First-principles data

Within r2SCAN with HSE06 band edges, the Ni interstitial (Niᵢ) in ordered ZnSe₀.₂₅S₀.₇₅ in P4̄3m (atomically ordered alloy) (remark: a lower state may be missing) is found to have a ZPL position for hole capture by a center of charge 0 of 1.54 eV, a lattice relaxation energy for hole capture by the 0 charge state of 0.36 eV, a ⟨ħω⟩ (h⁺ capture, initial q = 0) of 28 meV, a lower bound on the HR factor for hole capture at charge 0 of 13.0, a crossing-point barrier for nonradiative multiphonon hole capture by the center in charge state 0 of 0.97 eV and a FWHM at 300 K of the luminescence from hole capture by a centre of charge 0 of 0.33 eV.
Interstitial Br in IrAl in Pm-3m (under 1 bar of Br2, if no compound forms) was studied in r²SCAN (remark: not checked against measurements; the real crystal is probably full of vacancies, unlike this ideal one; the small cell strains the interstitial, raising its energy), where its log10 of the bromine solubility (atoms per host atom) at 100 °C equals -154.8, its log10 of the bromine solubility (atoms per host atom) at 400 °C equals -87.7 and its log10 of the bromine solubility (atoms per host atom) at 800 °C equals -56.5.
Within r2SCAN+rVV10, a single Mn atom adsorbed on monolayer 1T-HfSe₂ (remark: may depend on the cell and k-mesh) is found to have a distance to the closest Se atom at the energetically most favorable site of 2.40 Å, an adatom height at the lowest-energy site, relative to the outermost atom of the clean surface of 0.84 Å, a Bader charge at the preferred adsorption site of 1.01 e and an unsigned Hirshfeld spin moment of the adatom in its ground-state adsorption site of 4.24 Bohr magnetons.
A surface O atom (bonded to 3 Al; 1.3 Å below the adsorbate-free surface's top heavy atom) beside intact adsorbed RuCp2 on pristine am-Al₂O₃ surface (adsorbed at a surface density of 0.90 × 10¹⁴ per cm²) was studied in HSE06 ΔSCF on r2SCAN+rVV10 geometries (remark: its lab check passed, but had no case like this; one small patch, and a learned potential made the glass; a bond of the surface opens), where its O 1s BE (vs. E_vac of the adsorbate-free surface, one-point calibration to experiment) equals 537.11 eV and its XPS chemical shift of O 1s from the substrate component equals 0.29 eV.
The band of the Hf-O stretch of OH bonded to Hf (the highest in wavenumber of 3 such; one mode per cell) at the reacting site before the step Hf-O-H* + AlMe3 → Hf-O-AlMe2* + CH4 (earlier: HfCl4 binds at O-H and loses Cl as HCl, then H2O replaces the grafted group's Cl with OH, releasing HCl (three times)) on (101)-oriented alpha-cristobalite SiO₂ with 4.9 Q3 Si-OH surface sites per nm² (1.6 nm² supercell) was studied in rev-vdW-DF2, where its avg. bond length (stretching bonds) equals 1.925 Å.
A Ga atom (with a share of the trapped electrons; neighbours O at 1.86, 1.94, 1.98 and 2.26 Å; nearest metal Ga at 2.53 Å; 1.81 Å from the defect) at an O vacancy with one H 3.0 Å away (charge -1; as H on metal; the missing O was bonded to 3 Ga; the metals nearest to the vacant site are Ga at 1.5 Å, Ga at 1.8 Å, Ga at 2.3 Å, Ga at 3.2 Å and Ga at 3.5 Å) in Ga₂O₃ with an amorphous structure was studied in r²SCAN (remark: a learned potential made the glass; metals trap two of the electrons), where its gain ΔN_s in sphere-integrated s-state occupation, referenced to the same atom in the defect-free system equals 0.08.
Within r²SCAN, C diffusion in bulk bcc Ta (remark: this method missed its lab check) is found to have a diffusion barrier of interstitial C of 1.58 eV.
The Ta-O pair (Ta_Zr–Oᵢ) in baddeleyite (zirconia) (charge 0, spin 1/2, about C1 symmetry, nucleus: O with 3 Zr at 2.06 to 2.12 Å, 4.4 Å from the atom with the most spin) was studied in HSE06 (remark: this charge is never the stable one), where its ¹⁷O isotropic hyperfine coupling constant equals -5.37 MHz, its A_dip(¹⁷O) (A∥ = A_iso + 2A_dip) equals -2.99 MHz, its ¹⁷O quadrupole coupling constant equals -0.83 MHz, its EFG asymmetry (V_xx − V_yy)/V_zz equals 0.75, its net unpaired spin inside the atomic Voronoi polyhedron equals 0.016 electrons and its s contribution to the site's PAW-sphere spin magnetisation equals 0.001 electrons.
The N interstitial (Nᵢ) in zinc-blende indium phosphide in F4̄3m (under the most favourable growth conditions for the dopant, Δμ_N = -1.03 eV relative to the elemental phase) was studied in r2SCAN+rVV10 with HSE06 band edges (remark: a lower state may be missing; the defect may not keep this charge in a larger cell; not checked against measurements), where its charge-state +3 formation energy (E_F at the VB maximum) equals 3.34 eV.
CH₃OH* dissociation into CH₃* and OH* on Mo(110) with 12.5 preadsorbed CO per nm² (1.12 nm² surface supercell) was studied in rev-vdW-DF2 (remark: this method missed its lab check on clean surfaces' barriers), where its activation barrier relative to the adsorbed reactant equals 1.27 eV, its E_a,rev (from separately adsorbed products) equals 1.99 eV, its transition-state energy relative to the gas-phase reactant equals 0.77 eV and its E_TS(covered) − E_TS(clean), both relative to the gas phase equals 0.59 eV.
a single Fe adatom at an A step (with a square microfacet) of Ag(111) was studied in transition-state theory on r2SCAN+rVV10 (remark: this method missed its lab check on barriers; only a scale, as the barrier is under 3 kT), where its terrace hopping rate per path at 100 °C equals 1.4e+11 s⁻¹, its terrace hopping rate per path at 250 °C equals 3e+11 s⁻¹ and its terrace hopping rate per path at 400 °C equals 4.6e+11 s⁻¹.
Within rev-vdW-DF2, a single Bi adatom on θ-TaN(0001), with a full layer of NH in the places of the next N (remark: the same calculation in r2SCAN+rVV10 missed its lab check on barriers; it may desorb before it hops; it has partly or wholly broken a bond of the surface; an idealized termination) is found to have a ΔE_hop, easy direction of 1.204 eV.
the gas-phase ligand exchange Ir(EtCp)(cod) + AlCl3 → Ir(cod)Cl + Al(EtCp)Cl2 (cod: 1,5-cyclooctadiene) was studied in collision-limit rate theory on ωB97M-V//ωB97X-D3(BJ) (remark: not checked against measurements; no saddle was found, and the real rate may be far lower; one step's saddle wasn't found in DFT), where its log10 per-collision reaction probability (upper bound, 100 °C, high-pressure limit) equals -21.0, its log10 per-collision reaction probability (upper bound, 200 °C, high-pressure limit) equals -16.2, its log10 per-collision reaction probability (upper bound, 300 °C, high-pressure limit) equals -13.1 and its log10 per-collision reaction probability (upper bound, 400 °C, high-pressure limit) equals -10.9.
Within r2SCAN-D4//ωB97X-D3(BJ), the gas-phase dissociation LaCl3(NMe3) → LaCl2(NMe3) + Cl (remark: not checked against measurements) is found to have a ΔE_diss(0 K) of 5.60 eV.
Within r²SCAN, rock salt Zn0.67Mg0.33O with uncompensated vacancies on 4.17% of the O sites (no applied stress, one SQS realization with cell contents Zn₃₂Mg₁₆O₄₆) (remark: the same calculation in r2SCAN+rVV10 missed its lab check) is found to have a relative energy (wurtzite phase = 0) of 90.8 meV per formula unit.
Within r²SCAN, interstitial Mg in a-C:H (36 at.% H) (q = +2, ensemble mean over amorphous models, lowest-energy site in each) (remark: the glass is a bond-switching model; charge or spin leaves the guest in some cells) is found to have a QTAIM charge of Mg of 1.71 e and a N↑ − N↓ of 0.0 Bohr magnetons.
The removal of one surface atom as Pd(g) on initially bare Pd(111), after adsorbing 3.8 Cl per nm² (0.79 nm² cell) was studied in RPBE//r2SCAN+rVV10 (remark: not checked against measurements; an upper bound; its electronic state is in doubt; r2SCAN+rVV10's magnetism here may be an artefact), where its E_removal (easiest site found, any ligands from the surface) equals 3.52 eV.
Within r2SCAN+rVV10, rock salt AlN with C on 2.08% of the anion sites and O on 2.08% of the anion sites (supercell of Al₄₈CN₄₆O, σ_ij = 0 for all components) is found to have a CN_eff(Al) of 6.0, an average bond length of Al of 2.019 Å, a CN_eff(N) of 6.0, an average bond length of N of 2.018 Å, a CN_eff(C) of 6.0 and an average bond length of C of 1.993 Å.
Within HSE06, near-interface N vacancy in Si₂N₂O/Si(001) (d = 3.3 Å from interface 1 into a-Si₂N₂O, local coordination 3 × Si) (remark: one site in one model) is found to have a net spin moment, q = 0 of 1 Bohr magnetons, a R_min(Si-Si) across the vacancy (charge 0) of 2.50 Å and a maximum Hirshfeld spin moment on a single atom (Si), charge state 0 of 0.51 Bohr magnetons.
Within G0W0@ωB97X-D3(BJ)//ωB97X-D3(BJ), gaseous Al(EtCp)Me2 (name: (ethylcyclopentadienyl)dimethylaluminium) (remark: not checked against measurements) is found to have a BE of occupied level 14 (levels counted from the highest, degeneracies grouped) of 16.9 eV, a BE of occupied level 15 (levels counted from the highest, degeneracies grouped) of 17.8 eV, a BE of occupied level 16 (levels counted from the highest, degeneracies grouped) of 18.2 eV, a BE of occupied level 17 (levels counted from the highest, degeneracies grouped) of 20.6 eV, a BE of occupied level 18 (levels counted from the highest, degeneracies grouped) of 21.3 eV and a BE of occupied level 19 (levels counted from the highest, degeneracies grouped) of 22.6 eV.
the elementary step Si₂H₆* → SiH₃SiH₂* + H* on the Si-terminated (210) surface of TiSi (cell with b < c < a) was studied in r2SCAN+rVV10//rev-vdW-DF2 (remark: the same calculation in rev-vdW-DF2 missed its lab check; the barrier may be far too high, as the path may not begin at the reactant's lowest pose; no saddle, as the path falls straight to the products), where its barrier along the proposed path, relative to the gas-phase reactant equals -1.65 eV.
Ti_6 cluster on monolayer WS₂ (putative global minimum, unreacted with the surface) was studied in rev-vdW-DF2 (remark: the same calculation in r2SCAN+rVV10 missed its lab check; the intact adatom is only metastable; rests on an intact structure that is metastable against reacting with the surface), where its island binding energy per atom with respect to well-separated adatoms (> 0 if bound) equals 1.67 eV and its E_detach (one atom to an isolated adatom) equals 2.12 eV.
The removal of one surface atom as Nb(g) on F-adsorbed Nb(110) (θ = 4.3 F/nm², initially adsorbate-free surface) (surface unit cell of 0.92 nm²) was studied in RPBE//r2SCAN+rVV10 (remark: not checked against measurements; an upper bound), where its E_removal (easiest site found, any ligands from the surface) equals 7.12 eV.
The Na-vacancy pair (NaZn–VS) in cubic zinc sulfide (most stable geometry for each charge state) was studied in HSE06 (remark: not checked against measurements), where its lowest principal value of the elastic dipole tensor for q = -1, E_F = E_VBM (positive = expansive) equals -8.6 eV, its middle of the three eigenvalues of the elastic dipole P, charge state q = -1, Fermi level pinned at the VBM, P > 0 for expansion equals -8.6 eV and its maximum eigenvalue of the elastic dipole tensor P_ij for q = -1 and E_F = E_VBM (positive = expansive) equals -2.3 eV.
an interstitial O defect in the near-interface region of a SiO₂/4H-SiC(112̄0) stack (0.8 Å from interface 1 in a-SiO₂, bonded to 2 Si for q = +1 and to 2 Si for q = -2) was studied in HSE06 (remark: one site in one model; its rebonding leaves an atom further out short of a bond; the defect moves or rebonds away from this site; not converged with the cell's size; its depth differs with its charge; this method missed its lab check), where its position of the -1/-2 charge transition level relative to the valence-band maximum of 4H-SiC equals 1.66 eV, its ε(-1/-2) relative to the conduction band minimum of 4H-SiC, measured downward equals 1.48 eV, its -1/-2 trap level above the valence band edge of amorphous SiO₂ equals 3.96 eV and its depth of the (-1/-2) defect level below the conduction band edge of amorphous SiO₂ equals 3.51 eV.
Within rev-vdW-DF2, SiH₄* → SiH₃* + H*, Ni/Si-terminated NiSi(111), 1.9 Me-amd nm⁻² precoverage (1.54 nm² cell, Me-amd: N,N'-dimethylacetamidinate) (remark: this method missed its lab check on clean surfaces' barriers; the search may have missed a lower arrangement of the layer; the clean surface's cell may differ in width; the clean surface's value is doubtful; it binds differently on the clean surface) is found to have an E_TS(covered) − E_TS(clean), both relative to the gas phase of 0.10 eV.
Within r2SCAN on HSE06 geometries, the F-H pair (F_O–Hᵢ) in hafnium silicate in I4₁/amd (charge -1, spin 1/2, about C1 symmetry, nucleus: Si with 4 O at 1.62 to 1.63 Å, 2.98 Å from the atom with the most spin) (remark: this charge is never the stable one) is found to have a net unpaired spin inside the atomic Voronoi polyhedron of 0.003 electrons.
Zn2SnO4 (P4122) with Cl on 3.12% of the O sites (1.5×10²¹ cm⁻³) (periodic array of neutral dopants, site beside 3 Zn and 1 Sn, at the undoped r2SCAN lattice, site symmetry 1) was studied in r²SCAN (remark: the same calculation in HSE06 missed its lab check), where its [m_opt(SOC) − m_opt(no SOC)]/m_opt(no SOC) for the rigid-band pristine host with the same number of electrons equals 0.0 %.
Within LC-ωPBE-D3(BJ)/SMD//B3LYP-D4, the scission of the Si-N bond of Si(OH)₂F-NHSiH₃ (a Si3N4 model cluster) by H₂F₃⁻ in aqueous solution (3 extra explicit H2O, [etchant] = 1 M, associative pathway) (remark: this method missed its lab check) is found to have a G(reactant complex) − G(separated reactants) at 25 °C of 6.2 kJ mol⁻¹, a Gibbs free energy of the first transition state (Si-F bond formation and H transfer) relative to the separated reactants at 25 °C of 51.7 kJ mol⁻¹, a free energy of the adduct intermediate relative to the isolated reactants at 25 °C of -8.9 kJ mol⁻¹, a Gibbs free energy change ΔG on going from the separated reactants to the second TS (Si–N scission) at 25 °C of 3.3 kJ mol⁻¹ and a relative free energy of the product complex (PC) at 25 °C, with the sum of the isolated reactants set to zero of -36.7 kJ mol⁻¹.
the gas-phase ligand exchange Pt(CH3)2(cod) + SiCl4 → Pt(CH3)(cod)Cl + SiCl3CH3 (cod: 1,5-cyclooctadiene) was studied in PW6B95-D3(BJ)//ωB97X-D3(BJ) (remark: not checked against measurements; part of the path wasn't followed, so the barrier may be higher), where its ΔH‡ (298 K, singlet path, vs. separated reactants) equals 115.0 kJ mol⁻¹.
The Y-vacancy pair (YHf–VO) in ferroelectric orthorhombic hafnium oxide (most stable geometry for each charge state) was studied in HSE06 (remark: not checked against measurements), where its relaxation volume for q = -1, E_F at the VBM equals 4.8 Å^3, its V_rel (q = -1, E_F = CBM) equals 3.4 Å^3, its strain derivative of the defect formation energy, dE_f/dε, for biaxial tension in the (001) plane, q = -1, E_F at the VBM equals -101 meV/% and its slope of defect formation energy vs. tensile strain, uniaxial stress along [100], charge -1, Fermi level at the valence band edge equals -2 meV/%.
Within r2SCAN+rVV10 on rev-vdW-DF2 geometries, an ordered monolayer of the thiol C6HF5S (R-SH → RS* + H*, R = pentafluorophenyl, H* on a surface anion) on TiO₂(101) (anatase, clean surface) (1-molecule cell, 2.58 molecules/nm²) (remark: this kind of calculation missed its lab check; such changes were mostly too negative) is found to have a work function change upon coating (vacuum level shift, no band bending) of 0.42 eV.